{"formula": "C26H22Br2N2O4", "sg": "P-1", "xc": "r2SCAN+rVV10", "electron occupation of the 2p subshell per carbon atom": 2.8, "normalized first moment of the occupied C 2p projected density of states about the VBM [eV]": -4.60, "electron occupation of the 1s subshell per hydrogen atom": 0.7, "normalized first moment of the occupied H 1s projected density of states about the VBM [eV]": -5.59, "electron occupation of the 2p subshell per oxygen atom": 4.7, "normalized first moment of the occupied O 2p projected density of states about the VBM [eV]": -3.36}
{"formula": "monoclinic C4H20N4O6P2Zn", "sg": "P21/c", "xc": "r2SCAN+rVV10", "E_hull [meV atom⁻¹]": 129, "cohesive energy (E_coh) [eV per atom]": 4.00, "density [g/cc]": 1.96}